Calculated properties

According to PET-OMat-S (machine-learned potential), Ga2AlBSb4 (P3m1) has a lowest optical-branch frequency at the BZ center (negative for an imaginary mode) of 35.39 1/cm.
At the r2SCAN level, hexagonal NaBrF2 (#194) shows a lowest optical-branch frequency at the BZ center (negative for an imaginary mode) of -42.87 1/cm, a ⟨ε∞⟩ of 2.361 and a static refractive index n(0) averaged over directions of 1.537.
According to GAM, Hg4CdSeTe4 (R3m) (+3.6% shear strain between [11-20] and [0001]) has a lowest optical-branch frequency at the BZ center (negative for an imaginary mode) of 14.93 1/cm.
According to PET-MAD-S 1.6 (machine-learned potential), rhombohedral Hf2ZrCN (#160) has a lowest optical-branch frequency at the BZ center (negative for an imaginary mode) of 66.77 1/cm.
According to rev-vdW-DF2, LiGaSeS (I212121) has a lowest optical-branch frequency at the BZ center (negative for an imaginary mode) of 77.81 1/cm.
According to r2SCAN, rhombohedral SnGe6C (#160) has a lowest optical-branch frequency at the BZ center (negative for an imaginary mode) of 52.59 1/cm.
At the PBEsol level, cubic Zr-Pt-Sn compound ZrPtSn (#216) (+3% uniaxial strain along [001]) shows a lowest optical-branch frequency at the BZ center (negative for an imaginary mode) of 160.0 1/cm.
According to r2SCAN, orthorhombic V-Ru compound V3Ru (#71) has a lowest optical-branch frequency at the BZ center (negative for an imaginary mode) of 194.5 1/cm.